Computed values

LAK on r2SCAN geometries predicts that an O atom (bonded to 2 In, 1 Ga and 1 Zn at 1.93 to 2.22 Å) in amorphous phase of InGaZnO4 (3 K/ps quench) (defect-free, quenched sample 2) (remark: such values missed their lab check; a learned potential made the glass) has a C_Q(¹⁷O) of 2.10 MHz.